Simulation summary

Ca₂MgScAlSiS₈ (space group No. 11) was studied in r²SCAN, where its mean atomic volume equals 23 Å³ per atom.

Within HSE, CrAsO4 (space group Imma) (remark: the magnetic order is undecided) is found to have a largest atom-resolved magnetic moment of 2.46 μ_B, a magnetic polarization J of 0.15 T and an energy change from FM to the most stable non-FM ordering of -3 meV per magnetic atom.